Computed values

Formula	Case	Functional	Closest bonding distance of adsorbate C to surface Rh [angstrom]
pyrrole adsorbed on bare Rh(111)	molecular adsorption, coverage 1.01 nm⁻²	vdW-DF2	2.21